Simulation summary

According to BLYP, SiPt in Pm-3m has a mean density of states in a window of roughly ±0.4 eV centred on E_F of 0.470 states/eV per atom.

At the DFT-PBEsol level, WZrTa2C3 in R3m shows a formation energy from the elements of -0.55 eV atom⁻¹.

At the DFT (LDA) level, Zn2CdMgBa2Se6 in C2/m shows a volume per atom of 24.1 Å^3/atom.

According to PBEsol+U+SOC, PbZn2O4 in Fd-3m has a lowest zone-centre optic mode frequency (negative when imaginary) of 98.21 cm⁻¹.